| Compound | Case | Method | Remark | E_seg at the most favorable segregation site, relative to a substitutional site in bulk Mo (negative if bound) [eV] |
|---|---|---|---|---|
| S impurity at the bcc-Mo Σ13(510)[001] STGB | one segregated atom for every 0.76 nm² of boundary | r²SCAN | this method missed its lab check | -2.97 |